DFT results

- Al3Cu2Ca [P6/mmm]: PET-OMAD-S (machine-learned potential) shear modulus (Hill average) 54.26 GPa, Young's modulus (Hill average) 132.9 GPa, elastic constant C11 138.3 GPa, elastic constant C12 37.79 GPa, elastic constant C13 50.62 GPa, elastic constant C33 176.5 GPa
- zinc-blende GaN [F-43m], +2% biaxial strain in the (110) plane: HSE theoretical smallest direct gap 2.648 eV [expt.: unstrained GaN (β, F-43m): band gap = 3.23 eV (300 K, direct)]